1. TiMn2 (P63/mmc): DFT-r2SCAN bulk modulus K 87 GPa
2. tetragonal LuTaRu₄Sn₂ (P4/mmm), (112) slab: DFT-r2SCAN surface energy γ 2.08 J/m²